hydrogen abstraction from CH3CH2OH* by acac*, yielding CH3CH2O* and Hacac*, on Mo(110), Hacac: acetylacetone (enol), acac: acetylacetonate
functional: r2SCAN+rVV10//rev-vdW-DF2
remark: not checked against measurements
ΔE_rxn (species adsorbed separately): -0.43 eV

CH4* dissociation to CH3* + H* at the (10-15) surface of ruthenium
functional: optB88-vdW//rev-vdW-DF2
remark: not checked against measurements
ΔE_rxn (species adsorbed separately): -0.44 eV

α-cristobalite SiO2(101) with 4.9 single silanols per nm², reaction Ga-O-H* + Hf(NMe2)4 → Ga-O-Hf(NMe2)3* + HNMe2 (next cycle's ligand exchange; following O-H* + GaMe3 → O-GaMe2* + CH4 and then O-GaMe2* + H2O → O-GaMe(OH)* + CH4 and then O-GaMe(OH)* + H2O → O-Ga(OH)2* + CH4; the grafted Ga is bonded to one O and one OH of the surface), 1.63 nm² cell
functional: rev-vdW-DF2//r2SCAN+rVV10
remark: not checked against measurements
reaction energy for the lowest-energy site found, between separated reactants and separated products: -1.60 eV

reaction CH3C(O)CC(CH)O* + O* → CH2C(O)CC(CH)O* + OH* on the Ir(211) surface
functional: rev-vdW-DF2
remark: not checked against measurements
ΔE_rxn (species adsorbed separately): -0.15 eV